HgGaSeBr [P3m1] by r2SCAN+rVV10 => electric field gradient V_zz at Ga -4.79 ×10²¹ V/m², η_Q(Ga) 0.00, Ga quadrupolar coupling constant C_Q (absolute value) 19.8 MHz, highest-frequency Ga NQR line 9.91 MHz, electric field gradient V_zz at Se -12.9 ×10²¹ V/m², η_Q(Se) 0.00
CaMnIn5 [P4/mmm] by r2SCAN => Mn quadrupolar coupling constant C_Q (absolute value) 8.19 MHz, highest-frequency Mn NQR line 2.46 MHz
SbSeBr [Pnma] by r2SCAN+rVV10 => E_above_hull 0.0 meV atom⁻¹, cohesive energy 2.82 eV atom⁻¹, density 5.37 g/cm3, heat of formation with spin-orbit effects included -0.484 eV atom⁻¹; vs lab value: density = 5.57 g/cm³ (298 K, X-ray)
Sc3AlO [Cmmm] by r2SCAN => L* value 77, CIELAB a* 0.00, b* value 0.00, metric chroma C*_ab 0.00
NbRuRhGa [F-43m] by r2SCAN => interband ε_2 at 3 eV 41, interband ε_2 at 5 eV 13
Zr2GeN [P63/mmc] by r2SCAN => Zr-4d N(E_F) per eV per Zr atom 0.55, Ge-4s N(E_F) per eV per Ge atom 0.022, Ge-4p N(E_F) per eV per Ge atom 0.30, N-2p N(E_F) per eV per N atom 0.071
Zn₃(BO₃)(PO₄) [Cm] by r2SCAN => elastic constant C11 192 GPa, elastic constant C12 59.9 GPa, elastic constant C13 87.8 GPa, elastic constant C22 169 GPa, elastic constant C23 57.7 GPa, elastic constant C33 166 GPa
TaRu4Ga3 [I4/mmm] by r2SCAN => number of electrons in occupied 5d states per Ta atom 3.6, Ta 5d-band center vs. E_F (occupied states) -3.20 eV, number of electrons in occupied 4d states per Ru atom 7.4, Ru 4d-band center vs. E_F (occupied states) -2.30 eV, number of electrons in occupied 4s states per Ga atom 1.0, Ga 4s-band center vs. E_F (occupied states) -7.50 eV